Simulation summary

HfZr4CN4 (space group R-3m), biaxially strained by +3% in the (11-20) plane, cell otherwise fixed; LDA; near-Fermi-level density of states (DOS, window half-width ≈ 0.2 eV): 0.314 states/eV per atom; strain-induced change in total energy: 39.93 meV atom⁻¹; average of the two in-plane principal stresses (tension taken as positive): 17.24 GPa
MnCoPt (space group P3m1); PBE; near-Fermi-level density of states (DOS, window half-width ≈ 0.2 eV): 1.215 states/eV per atom; average Fermi velocity: 2.716 10⁵ m/s; spin polarization ratio near the Fermi energy: -23.57 %; maximum site-projected spin moment: 3.313 Bohr magnetons
Ti2S3Se (space group P3m1); GFN1-xTB (tight binding) (remark: doubtful: it relaxed to a cell whose proportions differ from the given one's by over 8%); near-Fermi-level density of states (DOS, window half-width ≈ 0.2 eV): 0.458 states/eV per atom; Voigt–Reuss–Hill shear modulus: 12.30 GPa; VRH-averaged elastic modulus E: 33.96 GPa; elastic modulus C11: 105.6 GPa; elastic modulus C12: 24.94 GPa; elastic modulus C13: 24.50 GPa
CuScO2 (space group P4/mmm); LDA; near-Fermi-level density of states (DOS, window half-width ≈ 0.2 eV): 0.283 states/eV per atom; average Fermi velocity: 5.288 10⁵ m/s
Sc2PBr (space group Fmmm), pressurized to 3 GPa; r2SCAN; near-Fermi-level density of states (DOS, window half-width ≈ 0.2 eV): 0.573 states/eV per atom
CuInF2Cl2 (space group P4mm); PBE+D3(BJ); near-Fermi-level density of states (DOS, window half-width ≈ 0.2 eV): 0.231 states/eV per atom
TaNb3N4 (space group C2/m); r2SCAN; near-Fermi-level density of states (DOS, window half-width ≈ 0.2 eV): 0.364 states/eV per atom
CdGePSb (space group R3m); PBE; near-Fermi-level density of states (DOS, window half-width ≈ 0.2 eV): 0.528 states/eV per atom; average Fermi velocity: 3.913 10⁵ m/s
HfZrCN (space group P3m1), +2.4% uniaxial strain along [1-100]; optB88-vdW; near-Fermi-level density of states (DOS, window half-width ≈ 0.2 eV): 0.321 states/eV per atom; average Fermi velocity: 5.036 10⁵ m/s; strain-induced change in total energy: 8.708 meV atom⁻¹; uniaxial stress (tension positive): 9.385 GPa
ScAl2 (space group Fd-3m), cell parameters taken from ErAl2; PBEsol (remark: doubtful); near-Fermi-level density of states (DOS, window half-width ≈ 0.2 eV): 0.638 states/eV per atom
Al2NI (space group P-6m2); SCAN; near-Fermi-level density of states (DOS, window half-width ≈ 0.2 eV): 0.154 states/eV per atom
CoNiAl2 (space group P4/mmm), ε_biax = +2% in the (001) plane; PBEsol; near-Fermi-level density of states (DOS, window half-width ≈ 0.2 eV): 0.488 states/eV per atom; average Fermi velocity: 4.606 10⁵ m/s; spin polarization ratio near the Fermi energy: 17.75 %; maximum site-projected spin moment: 0.472 Bohr magnetons; average of the two in-plane principal stresses (tension taken as positive): 2.116 GPa
InH2F (space group P4/mmm), biaxially strained by -1.5% in the (001) plane, cell otherwise fixed; rSCAN; near-Fermi-level density of states (DOS, window half-width ≈ 0.2 eV): 0.056 states/eV per atom
Mn2Co3Pd3 (space group P-4m2); PBE; near-Fermi-level density of states (DOS, window half-width ≈ 0.2 eV): 1.085 states/eV per atom; spin polarization ratio near the Fermi energy: -42.73 %; maximum site-projected spin moment: 3.748 Bohr magnetons
CaF2-type PtAl2; rSCAN; near-Fermi-level density of states (DOS, window half-width ≈ 0.2 eV): 0.374 states/eV per atom; average Fermi velocity: 10.37 10⁵ m/s
HfFe2 (space group Fd-3m), AFM, alternating (001) planes; PBEsol; near-Fermi-level density of states (DOS, window half-width ≈ 0.2 eV): 1.469 states/eV per atom; maximum site-projected spin moment: 0.675 Bohr magnetons; energy relative to the ferromagnetically initialized state: 97.53 meV per Fe atom